## Sr<sub>2</sub>Ag<sub>2</sub>NiO<sub>2</sub>Se<sub>2</sub> (I4/mmm, tetragonal)
PBEsol+SOC results
magnetic moment: 0.1 μB/atom

## Ta2Si (Pnma), Ru substituting for Ta (10-fold site), 1 in 16
HSE06 hybrid DFT results
substitution energy: 0.6 eV

## ZrPd<sub>6</sub>Zn (P4/mmm, tetragonal), O<sub>i</sub><sup>0</sup> center, 32 atoms/cell
DFT-LDA results
mean density of states in a window of roughly ±0.4 eV centred on E<sub>F</sub>: 0.597 states/eV per atom

## YScN<sub>2</sub>(0 0 1) slab (I4<sub>1</sub>/amd, tetragonal), thickness t = 7.0 Å
MS2 results
computed minimum vertical band gap: 0.634 eV

## barium thioaluminate (BaAl<sub>2</sub>S<sub>4</sub>) (I422, tetragonal), (1 0 0) facet, thickness t = 11.5 Å
HSE06 hybrid DFT results
ionization energy: 6.8 eV

## trivanadium tetrasulfide (V<sub>3</sub>S<sub>4</sub>) (C2/m, monoclinic), (0 1 0) facet, thickness t = 7.9 Å
r2SCAN meta-GGA results
remark: not the ground state; doubtful
mean NN distance: 2.305 angstrom
geometric slab thickness excluding atomic radii: 7.545 angstrom
separation of the closest pair of atoms: 2.239 angstrom

## Ba<sub>3</sub>Sr<sub>3</sub>Ge<sub>2</sub>O<sub>2</sub> (R-3m, rhombohedral)
MACE-MPA-0 (machine-learned potential) results
formation energy from the elements: -1.4 eV per atom

## BaPdInGa (R3m), (11-20) surface, 6.7 Å film
r2SCAN meta-GGA results
computed energy band gap: 0.0 eV

## Cr<sub>3</sub>Mn<sub>4</sub>(0 0 1) slab (I4/mmm, tetragonal), thickness t = 9.7 Å
DFT-LDA results
remark: doubtful: it includes the strain energy of another functional's geometry
γ<sub>surf</sub>: 3.9 J/m2

## Pt<sub>3</sub>Au (C2/m, monoclinic), Ag<sub>Au</sub> center, 1 out of 9
SG4 results
remark: doubtful: it includes the strain energy of another functional's geometry
substitution energy: -0.2 eV

## Ni<sub>2</sub>Ge<sub>3</sub>O<sub>8</sub>(1 1 0) slab (C2/m, monoclinic), thickness t = 4.9 Å
HSE06 hybrid DFT results
CBM depth below vacuum: 4.1 eV

## NdAlGe<sub>2</sub> (P-3m1, trigonal)
MACE-MPA-0 (machine-learned potential) results
formation energy from the elements: -0.5 eV per atom

## YIrBi (P31m, trigonal), Va<sub>Ir</sub><sup>0</sup> center (next to 3 Bi and 6 Y), 27 atoms/cell
r2SCAN meta-GGA results
average outward relaxation of the first-neighbor shell around the defect: 0.035 angstrom
largest displacement of a host atom: 0.144 angstrom

## ScNiAl<sub>4</sub>(1 1 0) slab (P2<sub>1</sub>/m, monoclinic), thickness t = 3.8 Å
DFT (PBEsol) results
computed energy band gap: 0.0 eV

## Sn<sub>2</sub>GeSi<sub>2</sub> (P1, triclinic), P<sub>Sn</sub> center (site 2 of 4), 1 out of 12
DFT-LDA results
computed HOMO-LUMO gap: 0.000 eV
computed maximum bandgap in the neighbourhood of the Fermi energy: 0.214 eV

## VRh (P2/m), (001) surface, 6.5 Å film
r2SCAN meta-GGA results
computed energy band gap: 0.0 eV